Computed values

When the reaction Si-O + NH3 → Si-NH2 + H-O of one molecule with one Si-O bond in Si32C16O48H32 supercell representing OSG (SiCOH) with one CH2 bridge per three oxygen bridges (at a typical Si–O–Si linkage of 131°, breaking bond 1.64 Å, target Si bonded to 2 O and 2 C, leaving O to 2 Si) is calculated with rev-vdW-DF2 on r2SCAN+rVV10 geometries (remark: the same calculation in r2SCAN+rVV10 missed its lab check on reaction energies; the glass is a bond-switching model; other bonds change too), the energy of reaction from the separated gas molecule and glass, negative when energetically favored is 1.36 eV.
When the reaction Si-Si + H2 → Si-H + H-Si of one molecule with one Si-Si bond in amorphous H12Si108 (a-Si:H, 10 at.% H) (scission of a representative 2.44 Å Si–Si bond, attacked end attached to 4 Si, leaving end to 4 Si at 99°, 107° and 132° relative to the scissile bond) is calculated with r2SCAN+rVV10 (remark: not checked against measurements; a learned potential made the glass; some cells of the glass have a lower form), the relative energy ΔE of the reactant complex (free gas + empty glass = 0) is 0.23 eV.
When gaseous AlF3(NHMe2)⁻ (doublet, in loosely held pieces, anion of: (dimethylamine)trifluoroaluminium) is calculated with ωB97X-D3(BJ) (remark: the ion is at best metastable), the net Hirshfeld charge on the Al atom is 0.19 e, the lowest Hirshfeld (stockholder) charge at any one fluorine centre is -0.38 e, the max. Hirshfeld charge on one F atom is -0.35 e, the Hirshfeld spin population on the Al atom is 0.86, the lowest integrated spin density on a single F atom (Hirshfeld partitioning) is 0.04 and the maximum Hirshfeld atomic spin population for F is 0.05.
We ran rev-vdW-DF2//r2SCAN+rVV10 on the reaction Si2H6(g) → Si2H5* + H* (dissociative adsorption) at the two atoms of one dimer (bare Si and bare Si) on clean Si0.25Ge0.75(001)-2×1 (2.51 nm² cell) (remark: not checked against measurements; one random arrangement of the alloy) and found that its reactant adsorption energy (negative if bound) is -0.43 eV and its reaction energy with the separated reactants as the zero of energy, to the product is -2.17 eV.
When a free pair of neutral chromium and rubidium atoms (lowest electronic state identified) is calculated with scalar-relativistic r2SCAN, the E_HOMO at R = 2 Å is -3.17 eV, the E_HOMO at R = 2.2 Å is -3.01 eV, the E_HOMO at R = 2.4 Å is -2.93 eV, the E_HOMO at R = 2.6 Å is -2.87 eV and the E_HOMO at R = 2.8 Å is -2.84 eV.
When the densely packed step exposing a triangular microfacet (step B) on the (111) facet of Rh (rhodium) (#225) (single-layer height, without reconstruction) is calculated with DFT (PBEsol) (remark: the same calculation in r2SCAN+rVV10 missed its lab check), the isolated-ledge energy per unit length extrapolated from vicinal surfaces with 5.4–14.6 Å wide terraces is 193.1 meV/Å.
When I substitutional at the Se site of freestanding single-layer 2H-MoSe2 is calculated with rev-vdW-DF2 (remark: a lower bound, as the guest's own compounds aren't counted; not checked against measurements), the neutral defect formation energy under Mo-rich conditions, with μ_I referenced to solid I is 1.06 eV and the neutral defect formation energy under Se-rich conditions, with μ_I referenced to solid I is 1.98 eV.
When P21/c HfO2 co-doped with 12.5% Y and 6.25% Ce on the cation sublattice, charge-compensated by vacancies on 3.12% of O sites (fully relaxed, single Hf26Y4Ce2O62 SQS) is calculated with r2SCAN+rVV10, the average transverse effective charge Z*_T of Y is 3.94 e, the average transverse effective charge Z*_T of Hf is 5.09 e, the average transverse effective charge Z*_T of Ce is 5.28 e and the average transverse effective charge Z*_T of O is -2.56 e.
We ran r2SCAN meta-GGA on (O2)_i in amorphous In–Ga–Zn–O (In:Ga:Zn = 1:2:1) (site bordering a void, geometry at charge 0: spin-triplet O2, one O without metal bonds, the other with d(O–Zn) = 2.32 Å) (remark: a learned potential made the glass; not checked against measurements, and a related check on crystals missed; one site in one model) and found that its effective correlation energy U is 0.31 eV.
We ran transition-state theory on rev-vdW-DF2//r2SCAN+rVV10 on the reaction [C5H9O2]* + Ru(EtCp)2 → EtCp* + [C5H9O2]Ru(EtCp) (Ru(EtCp)2 = bis(ethylcyclopentadienyl)ruthenium) at a full inhibitor layer of pivalic acid (bound by tBuCOOH + NH2* → C5H9O2* + NH3; 3.4 per nm²), less one molecule per cell, on a-Si3N4 with 4.3 NH2/nm² and 4.3 NH/nm² (1.16 nm² surface unit cell, gas-phase pressure of 10 Pa) (remark: not checked against measurements; from a constrained structure, not a true saddle; its edge-sharing tetrahedra may be unusually reactive; one patch of a glass that a learned potential made; the slab has a lower form; with estimated vibrations) and found that its log k (base 10, k in s⁻¹) for the surface reaction from the adsorbed state at 250 °C is -47.1.
We ran detailed balance with unit sticking on rev-vdW-DF2 on SiH3CH3* on Si-terminated NbSi2(10-12) (remark: this method missed its lab check on binding energies) and found that its log10 of the desorption rate constant in s⁻¹ at 200 °C is 7.8, its log10 of the desorption rate constant in s⁻¹ at 300 °C is 9.3 and its log10 of the desorption rate constant in s⁻¹ at 400 °C is 10.4.
We ran r2SCAN meta-GGA on a Zn atom (neighbours O at 1.98, 1.98 and 2.00 Å; H at 1.82 Å; nearest metal In at 3.11 Å; 1.82 Å from the defect) at an O vacancy holding two H (charge +1; as two H on metals; the missing O was bonded to 1 In and 3 Zn; nearest metals Zn at 2.0 Å, Zn at 2.1 Å, In at 2.2 Å, Zn at 2.8 Å and Zn at 3.3 Å) in amorphous multicomponent oxide with In, Ga and Zn cations in a mole ratio of 3:1:1 (remark: a learned potential made the glass; the structure isn't a minimum in HSE06; the isotropic part lacks core polarization; this form is never the stable one in HSE06) and found that its contact hyperfine coupling to the Zn-67 nucleus is -18.7 MHz, its smallest-magnitude principal value of the ⁶⁷Zn hyperfine tensor is -6.4 MHz, its intermediate-magnitude principal value of the ⁶⁷Zn hyperfine tensor is -21.8 MHz and its largest-magnitude principal value of the ⁶⁷Zn hyperfine tensor is -27.7 MHz.
When Ga/Ta co-substituted Pca2₁ Hf0.5Zr0.5O2 (Ga on 12.5% of cation sites, Ta on 12.5% of cation sites) (mechanically free, single SQS configuration Hf12Zr12Ga4Ta4O64, uniform polarization flip, spacer layers turn polar and polar layers turn into spacers) is calculated with r2SCAN+rVV10 (remark: another path to the same state is lower), the V_TS per cation is 34.43 Å^3 and the calculated band gap (at the transition state) is 4.3 eV.
When the formation of SiH3(OH) and SiCl(OH)2(OSiH3) from HCl and Si(OH)2(OSiH3)2 in aqueous solution (1 M undissociated species in pure water, implicit solvent only) is calculated with PBE0-D3(BJ)/SMD//B3LYP-D4 (remark: checked against only a few measurements), the Gibbs free energy of reaction at 25 °C is 13.5 kJ mol⁻¹.
When gaseous W(OH) (name: hydroxotungsten) is calculated with binary-encounter-Bethe (BEB) theory on Hartree-Fock orbitals with an ωB97M-V threshold (remark: not checked against measurements; Hartree-Fock's electronic state may differ from DFT's; a ground state's spin is unsure), the maximum total EI cross section is 7.36 Å² and the electron energy at which the ionization cross section peaks is 66 eV.
When the gas-phase dissociative ionization e⁻ + TaCl5(NHMe2) → TaCl4(NHMe2)⁺ + Cl + 2 e⁻ is calculated with PBE0-D3(BJ)//ωB97X-D3(BJ) (remark: not checked against measurements), the thermochemical threshold at 0 K is 10.21 eV.